DFT results

[SevenNet-0 (machine-learned potential)] InAlSbBi (R3m): wavenumber of the lowest-lying optical phonon at the Brillouin zone centre (negative if imaginary) = 37.45 1/cm
[DFT (PBE)] Heusler LuAu₂In, aluminum replacing indium, with 25% aluminum: mean density of states in a window of roughly ±0.4 eV centred on EF = 0.377 states/eV per atom
[DFT (PBE)] NaLiCl₂(1 1 0) surface (P4/mmm), thickness t = 8.1 Å (remark: doubtful: it includes the strain energy of another functional's geometry): surface energy γ = 0.1 J/m²
[PBE0@PBE] Li₂AgBr₃ (C2/m): computed bandgap energy = 4.7 eV
[PET-OMAD-S (machine-learned potential)] TiNb₃Al₂C₂ (P3m1), nitrogen replacing carbon (next to 6 Nb), 1 out of 8: substitutional energy = -1.0 eV
[DFT (PBEsol)] NaSi2 (P4132), neutral Na vacancy, 24-atom cell, Na-rich: energy of formation = 1.8 eV
[DFT (PBE)] RbHg₄As₃ (P4/mmm), selenium replacing arsenic (1-fold site), with 8.33% selenium: mean density of states in a window of roughly ±0.4 eV centred on EF = 0.335 states/eV per atom
[HSEsol] Al₂PAs(11-20) surface (R3m), thickness t = 6.0 Å: computed smallest direct gap = 0.951 eV
[r2SCAN meta-GGA] TiWC (P3m1), Mg substituting for Ti, 1 in 9: substitutional energy = 2.6 eV
[DFT (PBE)] GaAlO3 (R-3), (0001) surface, 4.4 Å film: electron affinity = 3.0 eV
[r2SCAN meta-GGA] CuAg₇Cd₄ (P-3m1): mean density of states in a window of roughly ±0.4 eV centred on EF = 0.324 states/eV per atom
[SevenNet-0 (machine-learned potential)] PdSe2 (Pa-3), (100) surface, 9.5 Å film: surface energy γ = 0.0 J/m²
[DFT (PBE)] YInN2 (P4/nmm), (100) surface, 3.4 Å film: average distance from each atom to its closest neighbor = 2.181 Å, film thickness measured between the outermost atomic centers = 1.724 Å, shortest nearest-neighbor distance = 2.179 Å
[r2SCAN meta-GGA] La₂Ni₂Ga₃Al(1 0 0) surface (Cmmm), thickness t = 6.4 Å (remark: doubtful: it includes the strain energy of another functional's geometry): surface energy γ = 1.3 J/m²
[vdW-DF-C09] Hf₂Se₃S₃ (Pm), two-dimensional (2D) nanosheet, number of layers: 2 (remark: doubtful): E_vac − E_VBM = 5.6 eV
[DFT-LDA] TaPbS2 (P63/mmc), (11-20) surface, 6.6 Å film: surface energy γ = 1.3 J/m²